crystal; system; functional; remark; result
Si (001) (2×1 phase, H-capped elsewhere); "band of the twist of GeH2 bonded to two Si (mixed with the wag of GeH2 bonded to two Si; one mode per cell) at the reacting site before the step Cl* + H* → HCl(g) (with both atoms from the first of two neighbouring top atoms that aren't dimerised (SiH-Cl and GeH-H); each site atom also has an outer H), 2.4 nm² surface cell"; DFT-PBEsol; "not checked against measurements; rough, from few k-points"; in-plane infrared intensity I_x + I_y per cell 230 km/mol
α-cristobalite SiO2(101) slab bearing 4.9 single silanols (≡Si-OH) per square nanometer of surface; "band of the symmetric C-H stretch of CH2 bonded to C and N (the lower in wavenumber of 2 such; one mode per cell) at the reacting site after the step O-H* + Hf(NEtMe)4 → O-Hf(NEtMe)3* + HNEtMe, 1.6 nm² surface cell"; r²SCAN+rVV10; "not checked against measurements; the product may have lower forms"; IR intensity per cell with the field normal to the surface 16 km/mol